[PBEsol] GeSiCSn (No. 9): lowest optical phonon frequency at Γ (imaginary shown as negative) = 90.83 cm-1
[PBEsol+SOC] AgIr2Cu (No. 123): D(E) averaged from about 0.2 eV below to about 0.2 eV above EF = 1.472 states/eV per atom, mean Fermi speed = 2.838 10⁵ m/s